crystal, symmetry, case, method, remark, result
monoclinic gallia, -, "Hf-on-Ga substitution complexed with a Li-on-Ga substitution (Hf_Ga–Li_Ga), lowest formation energy configuration for each q", HSEsol, the supercell may bias an open shell's anisotropy; not checked against measurements, "rate of change of the formation energy with equibiaxial tensile strain in (001), charge +1, Fermi level at the top of the valence band -195 meV/%; first derivative of the defect formation energy with respect to tensile strain, [100] uniaxial stress, q = +1, Fermi level pinned at the top of the valence band -65 meV/%"
monoclinic zirconium oxide, -, "Nb-on-Zr substitution complexed with the O vacancy (Nb_Zr–V_O), lowest formation energy configuration for each q", HSE, the supercell may bias an open shell's anisotropy; not checked against measurements, "rate of change of the formation energy with equibiaxial tensile strain in (001), charge -1, Fermi level at the top of the valence band -40 meV/%; first derivative of the defect formation energy with respect to tensile strain, [100] uniaxial stress, q = -1, Fermi level pinned at the top of the valence band -37 meV/%"
rutile GeO2, P42/mnm, "Ga on Ge's site next to Ga on Ge's site, in its lowest form at each charge", DD-r²SCAN, the supercell may bias an open shell's anisotropy; not checked against measurements, "biaxial strain coefficient of the formation energy, (001) plane, tensile strain positive, charge state q = 0 -139 meV/%; strain coefficient of the formation energy for uniaxial stress along [100], tension positive, charge state q = 0 -36 meV/%"
cubic calcium difluoride, -, "La-on-Ca substitution complexed with a Na-on-Ca substitution (La_Ca–Na_Ca), lowest formation energy configuration for each q", DD-r²SCAN, the supercell may bias an open shell's anisotropy; not checked against measurements, "lower bound over defect orientations of the formation energy change per unit tensile biaxial strain in the (001) plane, charge -1, Fermi level at VBM -162 meV/%; max. slope of formation energy vs. (001) biaxial tensile strain across orientational variants of the defect, q = -1, EF = VBM -115 meV/%; strain derivative of the defect formation energy for uniaxial stress along [110] (tensile strain positive), charge state -1, EF at the VBM, minimum over defect orientations -53 meV/%; strain coefficient of the formation energy (tension positive) for uniaxial loading along [110] with free lateral relaxation, most positive over orientations, charge -1, Fermi level at EV -28 meV/%"
monoclinic hafnium dioxide, "P21/c, #14", "Mg-on-Hf substitution complexed with a Sc-on-Hf substitution (Mg_Hf–Sc_Hf), lowest formation energy configuration for each q", DD-r²SCAN, the supercell may bias an open shell's anisotropy; not checked against measurements, "biaxial strain coefficient of the formation energy, (001) plane, tensile strain positive, charge state q = 0 4 meV/%; strain coefficient of the formation energy for uniaxial stress along [100], tension positive, charge state q = 0 -65 meV/%"
MgO, Fm-3m, "Ti on Mg's site next to a vacancy of O, in its lowest form at each charge", HSE, the supercell may bias an open shell's anisotropy; not checked against measurements, "lower bound over defect orientations of the formation energy change per unit tensile biaxial strain in the (001) plane, charge +1, Fermi level at VBM -72 meV/%; max. slope of formation energy vs. (001) biaxial tensile strain across orientational variants of the defect, q = +1, EF = VBM -35 meV/%; strain derivative of the defect formation energy for uniaxial stress along [110] (tensile strain positive), charge state +1, EF at the VBM, minimum over defect orientations -35 meV/%; strain coefficient of the formation energy (tension positive) for uniaxial loading along [110] with free lateral relaxation, most positive over orientations, charge +1, Fermi level at EV -17 meV/%"
alpha-quartz SiO2, P3221, "C on Si's site next to S on O's site, in its lowest form at each charge", DD-r²SCAN, the supercell may bias an open shell's anisotropy; not checked against measurements, "rate of change of the formation energy with equibiaxial tensile strain in (001), charge +1, Fermi level at the top of the valence band 3 meV/%; strain derivative of the defect formation energy for uniaxial stress along [100] (tensile strain positive), charge state +1, EF at the VBM, minimum over defect orientations -54 meV/%; strain coefficient of the formation energy (tension positive) for uniaxial loading along [100] with free lateral relaxation, most positive over orientations, charge +1, Fermi level at EV 61 meV/%"
rhombohedral perovskite lanthanum aluminum oxide, -, "Mg-on-Al substitution complexed with a Si-on-Al substitution (Mg_Al–Si_Al), lowest formation energy configuration for each q", DD-r²SCAN, "rough, as the host's stress is far from linear; the supercell may bias an open shell's anisotropy; not checked against measurements", "rate of change of the formation energy with equibiaxial tensile strain in (001), charge +1, Fermi level at the top of the valence band -105 meV/%; strain derivative of the defect formation energy for uniaxial stress along [100] (tensile strain positive), charge state +1, EF at the VBM, minimum over defect orientations -29 meV/%; strain coefficient of the formation energy (tension positive) for uniaxial loading along [100] with free lateral relaxation, most positive over orientations, charge +1, Fermi level at EV -19 meV/%"
rutile tin(IV) oxide, -, "Ir-on-Sn substitution (Ir_Sn), lowest formation energy configuration for each q", r²SCAN, the supercell may bias an open shell's anisotropy; not checked against measurements, "rate of change of the formation energy with equibiaxial tensile strain in (001), charge +2, Fermi level at the top of the valence band 123 meV/%; first derivative of the defect formation energy with respect to tensile strain, [100] uniaxial stress, q = +2, Fermi level pinned at the top of the valence band 25 meV/%"
sinoite (disilicon dinitride oxide), -, "B-on-Si substitution complexed with the O vacancy (B_Si–V_O), lowest formation energy configuration for each q", r²SCAN, the supercell may bias an open shell's anisotropy; not checked against measurements, "biaxial strain coefficient of the formation energy, (001) plane, tensile strain positive, charge state q = 0 17 meV/%; strain coefficient of the formation energy for uniaxial stress along [100], tension positive, charge state q = 0 -16 meV/%"
HfZrO4, Pc, "Si on Hf's site next to W on Hf's site, an ordered alloy, in its lowest form at each charge", HSE, the supercell may bias an open shell's anisotropy; not checked against measurements, "biaxial strain coefficient of the formation energy, (001) plane, tensile strain positive, charge state q = 0 -74 meV/%; strain coefficient of the formation energy for uniaxial stress along [100], tension positive, charge state q = 0 -68 meV/%"